Crystal	Symmetry	Case	Theory	Calculated band gap [eV]
Pd$_{2}$Ag$_{2}$Al	I4/mmm	+1.5% shear strain between [100] and [001]	mBEEF	0.00
GaPbO$_{3}$	P$\bar{3}$1m	on the lattice of AlPbO3	TASK	0.78
TiTe	I41md	on the lattice of HfTe	rev-vdW-DF2	0.00
VWO$_{5}$	P4/n	-	HSE06+D3(BJ)	3.03
Ag$_{2}$AuIn	P4/mmm	-	LDA (VWN)	0.00
Zn$_{3}$SnSeTe$_{3}$	P4/mmm	-	HSE06	0.00
GaInS2	R3m	-	B3PW91	0.55
SrRuCdH6	Cm	-	MVS	2.60